compound & symmetry & case & method & remark & formation energy E_f [eV] \\
\hline
Sc3TiFe8 & R3m & neutral vacancy on the Fe sublattice (site 4 of 4), vs. pure elements, 36 atoms/cell & r2SCAN meta-GGA & doubtful & 2.77 \\
HfPd14Ag & P4/mmm & neutral vacancy on the Pd sublattice (site 1 of 5), vs. pure elements, 32 atoms/cell & r²SCAN+SOC & - & 1.58 \\
NbRhP & Pnma & neutral Nb-on-Rh antisite defect, vs. pure elements, 24 atoms/cell & TPSS & doubtful: it includes the strain energy of another functional's geometry & 0.96 \\
Hf2Ni3CuAl2 & P3m1 & neutral Ni interstitial, 32-atom cell, from the pure elements & DFT-LDA & doubtful: it includes the strain energy of another functional's geometry & -0.21 \\
Nb2Ge & I4/mcm & neutral N at an interstitial site, 24-atom supercell, Nb-rich conditions & r²SCAN+SOC & doubtful: it includes the strain energy of another functional's geometry & -0.83 \\
Sr7Pd2Ag2 & Imm2 & neutral Ag-on-Sr antisite defect (next to 3 Ag), vs. pure elements, 33 atoms/cell & HSE06 hybrid DFT & doubtful: it includes the strain energy of another functional's geometry & 0.46 \\
ZrPtAl & P-62c & neutral Xe interstitial, 36-atom cell, from the pure elements & TM & doubtful: it includes the strain energy of another functional's geometry & 9.86 \\
Cd4HgS3Te2 & Cm & neutral S vacancy (site 1 of 3), 30-atom cell, from the pure elements & rev-vdW-DF2 & doubtful: it includes the strain energy of another functional's geometry & 2.56 \\
Sc3Ag4Ge2 & P31m & neutral vacancy on the Ag sublattice (12-fold site), vs. pure elements, 27 atoms/cell & GGA-PBEsol & - & 0.34 \\
WNi14Ga & P4/mmm & neutral vacancy on the Ni sublattice (site 3 of 5), vs. pure elements, 32 atoms/cell & GGA-PBEsol & - & 1.97 \\
La2PdSi3 & P6/mmm & neutral Pd-on-La antisite defect (next to 12 Si), vs. pure elements, 24 atoms/cell & r2SCAN meta-GGA & - & 3.61 \\
SnGe6 & P-1 & neutral Ge-on-Sn antisite defect, 28-atom supercell, Ge-rich conditions & PET-OMAD-S (machine-learned potential) & - & 0.06 \\